When Ca2 Ge3 Sc3 (P63/mcm, no. 193) is calculated with r²SCAN, the shear modulus is 49 GPa and the E-modulus is 118 GPa. When CaTi4Sn3O12 (I4mm) is calculated with r²SCAN, the net spin moment is 0.00 Bohr magnetons per atom. We ran r²SCAN on the (20-21) surface of RuPtSn2 (P-3m1) and found that its WF is 4.27 eV. We ran r2SCAN+rVV10 on ordered RbTe0.5Se1.5 (P21/c, no. 14) and found that its net spin moment is 0.00 Bohr magnetons per atom. When HgAlPSe (Pca21) is calculated with the study of doping limits (r2SCAN+rVV10, against HSE06's band edges), the VBM-referenced Fermi energy at the hole-doping limit is 0.91 eV, the E_C − E_F at the n-type doping limit is 0.63 eV and the lower of the two doping limits, each measured into the gap from its band edge is 0.63 eV. When the Ta8 Zn3(001) surface (C2/m, no. 12) is calculated with r²SCAN, the surface energy γ is 1.33 J/m². We ran r²SCAN on the Al2 Cu1 N4 P1(110) surface (Pmc21, no. 26) and found that its VBM depth below vacuum is 4.73 eV. We ran r2SCAN+D4 on Al1 Li6 Se49 Ta24 (Cm, no. 8) and found that its density is 7.82 g/cm^3, its formation energy with respect to competing phases is 24 meV atom⁻¹ and its density of states at the Fermi level is 0.23 per eV per atom.